r2SCAN gives Li3 Te4 V1 (P-43m, No. 215) a D_calc of 3.391 g/cm^3, a mean nearest-neighbor separation of 2.605 Å, a lattice parameter a of 6.582 Å and an avg. NN distance at the Li site (4 neighbors) of 2.756 Å.

r2SCAN predicts that CdZnGa4O8 (R3m) (on the lattice of CdZnIn4O8) has a calculated smallest direct gap of 0.810 eV.

PBEsol predicts that SrVF6 (R-3m) (+1% biaxial strain in the (11-20) plane) has a V/N of 12.7 Å3/atom.

r2SCAN predicts that Cs1 Mg4 P3 (P4/mmm, No. 123) has an electron band mass of 0.36 mₑ.

PBEsol gives orthorhombic LaGaO3 (Pnma) (+3% shear strain between [001] and [010]) a lowest zone-center optical phonon frequency (negative if imaginary) of 74.15 cm⁻¹.

PBEsol gives Te1 V3 (Pm-3m, No. 221) a lowest zone-center optical phonon frequency (negative if imaginary) of 133.6 cm⁻¹.

SevenNet-l3i5 (machine-learned potential) gives Al3 Ir1 Mg2 (R-3m, No. 166) a V/N of 16.8 Å3/atom.

HSE06 gives Hg1 Pt1 Ti1 (P4/nmm, No. 129) (remark: without LO-TO splitting) a highest-frequency Γ mode without LO–TO splitting of 265 cm⁻¹.

LDA gives As5 P3 (P1, No. 1) (remark: doubtful: it relaxed to a cell whose proportions differ from the given one's by over 8%) a formation enthalpy of 0.08 eV/atom.

r2SCAN gives Cu1 Hf1 Sc4 (P4/mmm, No. 123) a V/N of 22.0 Å3/atom.

r2SCAN predicts that BaBi2O4 (C2/m) has an avg. NN distance at the Ba site (6 neighbors) of 2.681 Å.

r2SCAN gives Ag1 Ga2 Li1 S4 (I-4, No. 82) a lowest zone-center optical phonon frequency (negative if imaginary) of 62.27 cm⁻¹, a mean electronic dielectric constant ε∞ of 5.347, an orientationally averaged refractive index in the long-wavelength limit of 2.312 and a ne − no of -0.003.

r2SCAN+D3(BJ) predicts that K1 O2 Rb1 Tl2 (Cm, No. 8) ((010) plane strained biaxially by -2.4%) has a low-frequency dielectric constant of 9.4.

HSE06 predicts that Ti1 V4 W1 (F-43m, No. 216) ((001)-plane biaxial strain: +2%, cell clamped out of plane) (remark: doubtful: the cells may differ in a second way, such as a distortion that only some of them made, so their differences needn't come from the stated change) has an electronic DOS in a window of about ±0.2 eV centered on the Fermi energy of 0.691 states/eV per atom, an elastic strain energy of 6.763 meV atom⁻¹ and an average in-plane normal stress (+ tensile, − compressive) of 6.560 GPa.

HSE06 gives Ga1 Ni1 Pt2 (P4/mmm, No. 123) (under +6.75% shear between [001] and [100]) (remark: doubtful: the cells may be in different spin or electronic states, so their differences needn't come from the stated change) an electronic DOS in a window of about ±0.2 eV centered on the Fermi energy of 0.249 states/eV per atom, a spin polarization near the Fermi level of -28.38 %, a maximum spin magnetic moment on a single atom of 0.973 Bohr magnetons and an elastic strain energy of -7.018 meV atom⁻¹.

LAK gives Ag1 In2 Zr1 (P4/mmm, No. 123) a V/N of 22.2 Å3/atom.